Task: estimate the RPBE on rescaled rev-vdW-DF2 geometries result for O in place of one Si atom 0.6 Å below the Si-terminated hexagonal MoSi2(10-11) surface (off-site relaxation of O) (remark: the same calculation in rev-vdW-DF2 missed its lab check on pure metals; metastable, as the impurity lies lower away from the site).
Answer: O_Si defect formation energy with chemical potentials from gas-phase H2O minus H2 for O and the elemental solid for Si 0.82 eV and ΔE_seg (this site minus the equivalent site at 4.5 Å depth) -2.62 eV

Task: estimate the RPBE on rescaled rev-vdW-DF2 geometries result for a single ruthenium atom substituted into the rhodium lattice 5.2 Å beneath the (110) face (remark: the same calculation in rev-vdW-DF2 missed its lab check on pure metals).
Answer: substitutional energy of Ru at the Rh site (μ_Ru and μ_Rh from the pure solids) 0.03 eV